Simulation summary

| crystal | space group | theory | density [g/cm³] | energy above competing phases [meV/atom] | cohesive energy [eV/atom] | states at Fermi level [per eV per atom] |
|---|---|---|---|---|---|---|
| CoFeSi2Y | #119 | r2SCAN | 5.88 | 19 | 5.22 | 0.42 |